Simulation summary

When a Fe dopant on a Si site in 3C-silicon carbide (space group F-43m, cubic) (3C polytype, charge +1, spin 1/2, about D2d symmetry, nucleus: C with 4 Si at 1.88 to 1.89 Å, 3.62 Å from the atom with the most spin, mean of 4 alike) is calculated with r²SCAN on HSE06 geometries (remark: the ground state is unsure; may be spin-contaminated; in a test radical the isotropic part was over 25% off the all-electron value), the isotropic ¹³C hyperfine coupling a is 2.03 MHz and the axial ¹³C hyperfine coupling b (A∥ = a + 2b) is 0.86 MHz.
We ran HSE06 on the Si–vacancy complex (Si(C)–V(C)) in diamond (carbon) (charge 0, spin 1, about D3d symmetry, nucleus: C with 4 C at 1.54 to 1.56 Å, 1.54 Å from the atom with the most spin, mean of 6 alike) and found that its isotropic ¹³C hyperfine coupling a is -4.01 MHz, its axial ¹³C hyperfine coupling b (A∥ = a + 2b) is 0.47 MHz, its net spin on the atom (in its Voronoi cell) is -0.001 electrons, its net s spin on the atom (in its PAW sphere) is -0.001 electrons and its net p spin on the atom (in its PAW sphere) is -0.002 electrons.